First-principles data

r2SCAN+rVV10 gives the band of the antisymmetric Si-O stretch of O bonded to two Si (one mode per cell) at the reacting site after the step O-H* + Si(nPr)(OMe)3 → O-Si(OMe)3* + C3H8 on alpha-cristobalite SiO₂ (101) surface carrying 4.9 × 10¹⁴ single silanols/cm² (cell area 1.6 nm²) (remark: not checked against measurements; the product may have lower forms) an integrated IR absorption intensity per cell, polarised along the surface normal of 240 km/mol.